Relaxed structures from a DFT study of these cases:
- interstitial C in TaB2 (P6/mmm)
- a neutral B vacancy in TaB2 (P6/mmm)
- C trapped at a vacancy of B in TaB2 (P6/mmm)
- a neutral Ta vacancy in TaB2 (P6/mmm)
- C trapped at a vacancy of Ta in TaB2 (P6/mmm)
- C migration by the interstitial mechanism in TaB2 (P6/mmm)

They can include metastable forms, forms that only their symmetry keeps from distorting, and reference structures, such as a clean host or a free molecule. Many lattices were held, and may come from another functional. Learned potentials proposed many of the starting structures, and made any amorphous part.

A supercell (128 B, 1 C and 63 Ta atoms), relaxed in r2SCAN:
192
Lattice="6.1875 -10.7171 0 -6.1875 -10.7171 0 0 0 -13.2325" pbc="T T T"
Ta -1.547 -18.747 -13.229
Ta -1.544 -13.406 -13.23
Ta -3.095 -10.716 -13.215
Ta -1.55 -8.043 -13.224
Ta 0.001 -5.366 -13.227
Ta 3.088 -5.365 -13.229
B 4.807 -11.543 -11.837
B -0.001 -19.671 -11.626
B 0 -17.87 -11.569
B -1.543 -16.969 -11.569
B 1.542 -16.974 -11.569
B -1.545 -15.182 -11.576
B 1.548 -15.183 -11.575
B -3.094 -14.288 -11.568
B 0.007 -14.291 -11.575
B 3.101 -14.294 -11.576
B -3.093 -12.504 -11.567
B 0.013 -12.504 -11.578
B 3.128 -12.489 -11.58
B -4.646 -11.614 -11.611
B -1.541 -11.615 -11.569
B 1.575 -11.604 -11.592
B -4.677 -9.851 -11.627
B -1.546 -9.828 -11.573
B 1.555 -9.829 -11.575
B -3.112 -8.945 -11.572
B 0.001 -8.937 -11.575
B 3.1 -8.929 -11.571
B -3.101 -7.155 -11.572
B 0.001 -7.154 -11.58
B 3.091 -7.142 -11.571
B -1.55 -6.263 -11.573
B 1.548 -6.257 -11.578
B -1.546 -4.475 -11.565
B 1.552 -4.47 -11.57
B 0.017 -3.578 -11.564
B 4.649 -9.765 -11.529
B 0.08 -1.829 -11.484
Ta -3.086 -16.074 -9.911
Ta 0 -16.08 -9.918
Ta -1.544 -13.399 -9.926
Ta 1.55 -13.403 -9.908
Ta -3.081 -10.717 -9.923
Ta 0.005 -10.722 -9.921
Ta 3.09 -10.713 -9.898
Ta 6.181 -10.723 -9.942
Ta -4.635 -8.036 -9.918
Ta -1.555 -8.045 -9.932
Ta 1.546 -8.031 -9.925
Ta 4.629 -8.029 -9.909
Ta -3.091 -5.362 -9.924
Ta 0.007 -5.364 -9.926
Ta -1.541 -2.674 -9.912
Ta 1.555 -2.692 -9.87
B 0 -19.647 -8.268
B 0.001 -17.858 -8.272
B -1.543 -16.961 -8.255
B 1.548 -16.971 -8.267
B -1.542 -15.179 -8.261
B 1.55 -15.18 -8.271
B -3.084 -14.292 -8.253
B 0.006 -14.287 -8.264
B 3.096 -14.29 -8.264
B -3.085 -12.499 -8.264
B 0.002 -12.501 -8.267
B 3.096 -12.503 -8.273
B -4.639 -11.607 -8.271
B -1.545 -11.608 -8.272
B 1.547 -11.613 -8.268
B 4.645 -11.608 -8.286
B -4.641 -9.825 -8.274
B -1.546 -9.822 -8.271
B 1.556 -9.824 -8.277
B 4.645 -9.818 -8.267
B -3.094 -8.933 -8.273
B 0 -8.931 -8.273
B 3.098 -8.921 -8.269
B -3.094 -7.145 -8.271
B -0.001 -7.143 -8.268
B 3.097 -7.137 -8.265
B -1.548 -6.251 -8.271
B 1.548 -6.251 -8.27
B -1.546 -4.459 -8.273
B 1.55 -4.47 -8.26
B 0.001 -3.575 -8.268
B 0.002 -1.785 -8.258
Ta -1.545 -18.744 -6.61
Ta 1.55 -18.746 -6.616
Ta -3.096 -16.068 -6.608
Ta 0.006 -16.067 -6.623
Ta 3.094 -16.066 -6.612
Ta -1.539 -13.394 -6.608
Ta 1.549 -13.389 -6.617
Ta -6.185 -10.712 -6.612
Ta -3.093 -10.716 -6.603
Ta 0 -10.716 -6.622
Ta 3.097 -10.713 -6.631
Ta -1.551 -8.038 -6.611
Ta 1.548 -8.033 -6.619
Ta 0 -5.358 -6.606
Ta -1.542 -2.675 -6.617
Ta 1.544 -2.675 -6.623
B -0.002 -19.649 -4.957
B 0.003 -17.855 -4.963
B -1.546 -16.955 -4.974
B 1.547 -16.964 -4.96
B -1.549 -15.173 -4.963
B 1.551 -15.175 -4.959
B 0.001 -14.284 -4.965
B -3.094 -12.496 -4.961
B 0.002 -12.498 -4.96
B 3.094 -12.491 -4.954
B -4.643 -11.612 -4.955
B -1.546 -11.608 -4.962
B 1.546 -11.607 -4.966
B 4.637 -11.608 -4.953
B -4.645 -9.826 -4.957
B -1.548 -9.823 -4.965
B 1.547 -9.823 -4.97
B 4.638 -9.823 -4.965
B -3.098 -8.93 -4.96
B -0.002 -8.932 -4.965
B 3.091 -8.929 -4.968
B -3.098 -7.143 -4.966
B -0.003 -7.143 -4.972
B 3.091 -7.136 -4.97
B -1.553 -6.25 -4.961
B 1.544 -6.25 -4.962
B -1.546 -4.459 -4.96
B 1.542 -4.463 -4.965
B -0.002 -3.569 -4.953
B -3.107 -14.28 -4.945
B 3.103 -14.278 -4.945
B -0.002 -1.786 -4.926
Ta 1.55 -18.746 -3.318
Ta -3.092 -16.077 -3.316
Ta -0.001 -16.076 -3.307
Ta -1.546 -13.392 -3.302
Ta 1.534 -13.398 -3.311
Ta -3.092 -10.714 -3.328
Ta -0.006 -10.716 -3.315
Ta 3.081 -10.697 -3.303
Ta 6.179 -10.727 -3.282
Ta -1.558 -8.043 -3.319
Ta 1.537 -8.03 -3.325
Ta 4.621 -8.01 -3.346
Ta -3.094 -5.362 -3.309
Ta -0.002 -5.365 -3.323
Ta -1.542 -2.676 -3.286
Ta 1.552 -2.702 -3.314
B -0.004 -17.868 -1.664
B -1.547 -16.965 -1.663
B 1.541 -16.978 -1.66
B -1.55 -15.182 -1.652
B 1.545 -15.19 -1.655
B -3.092 -14.293 -1.665
B -0.003 -14.292 -1.653
B 3.09 -14.309 -1.66
B -0.005 -12.505 -1.653
B 3.076 -12.517 -1.684
B -1.554 -11.611 -1.658
B 1.536 -11.61 -1.655
B 4.603 -11.525 -1.656
B -1.555 -9.826 -1.658
B 1.54 -9.818 -1.66
B 4.625 -9.713 -1.729
B -3.102 -8.932 -1.661
B -0.007 -8.932 -1.659
B 3.085 -8.889 -1.683
B -3.097 -7.152 -1.664
B -0.004 -7.149 -1.655
B 3.084 -7.127 -1.667
B -1.552 -6.269 -1.658
B 1.543 -6.255 -1.656
B -1.545 -4.487 -1.661
B 1.536 -4.468 -1.661
B 0.001 -3.587 -1.672
B -0.006 -19.663 -1.62
B -3.108 -12.502 -1.646
B -4.627 -11.57 -1.627
B -4.655 -9.813 -1.614
B 0.021 -1.254 -1.087
C 5.196 -11.447 -0.136
Ta 3.102 -10.679 -0.054
Ta -0.003 -16.075 0
Ta 3.054 -16.135 -0.001
Ta -4.63 -13.407 -0.021
Ta 1.56 -13.4 -0.006
Ta -0.026 -10.731 0.001
Ta -4.656 -8.071 0
Ta 1.561 -8.054 0
Ta -1.552 -2.829 0
